Q: What does DFT-r2SCAN give for Y6Rh5Pd (Cmmm)?
A: The imaginary part of the interband dielectric function at 0.5 eV is 83, the imaginary part of the interband dielectric function at 0.75 eV is 42, the imaginary part of the interband dielectric function at 1 eV is 29, the imaginary part of the interband dielectric function at 1.25 eV is 22, the imaginary part of the interband dielectric function at 1.5 eV is 16 and the imaginary part of the interband dielectric function at 2 eV is 8.7.

Q: What does DFT-r2SCAN give for the Sc-Ru-Al compound Sc₄Ru₃Al (P4/mmm, #123)?
A: The imaginary part of the interband dielectric function at 0.5 eV is 55, the imaginary part of the interband dielectric function at 0.75 eV is 26, the imaginary part of the interband dielectric function at 1 eV is 19, the imaginary part of the interband dielectric function at 1.25 eV is 18, the imaginary part of the interband dielectric function at 1.5 eV is 18 and the imaginary part of the interband dielectric function at 2 eV is 17.